Mg5LaAg4 (P4/mmm), neutral silver on the magnesium site (site 2 of 3), 40-atom cell | LDA | density of states within about 0.4 eV of the Fermi level 0.420 states/eV per atom
Sc2SeS (P63/mmc), (11-20) surface, 3.7 Å film | SevenNet-l3i5 (machine-learned potential) | surface energy 0.75 J/m²
fcc Zr, tungsten substitutional, 1 in 27 | HSE03 | density of states within about 0.4 eV of the Fermi level 1.273 states/eV per atom
wurtzite BP (P63mc), Ni substituting for B, 1 in 36 | r²SCAN | lattice constant a 3.195 Å | lattice constant c 5.333 Å | mean distance from the doped site to its 4 nearest neighbours 2.106 Å | change in volume per atom 0.926 %